formula, case, functional, remark, result
Hf_Al point defect close to the interface of amorphous HfO2 on amorphous Al2O3, "within a-Al2O3, 1.1 Å beyond interface 1, first shell of 5 O", hybrid DFT (HSE06), one site in one model, "net spin moment, q = -1 0.00 μB; shortest interatomic distance from the Hf atom to a bonded neighbour, O, charge state -1 2.007 Å; atomic charge of Hf in the intrinsic atomic orbital basis, charge state -1 1.36 e"
"missing O atom with H added, near the boundary of amorphous HfO2 on amorphous SiO2", "d_int = 2.0 Å (in a-HfO2, from interface #1)", hybrid DFT (HSE06), one site in one model; the passivant doesn't stay bonded at the defect, "net spin moment, q = +3 0.00 μB; shortest interatomic distance from the H atom to a bonded neighbour, O, charge state +3 1.031 Å; atomic charge of H in the intrinsic atomic orbital basis, charge state +3 0.36 e"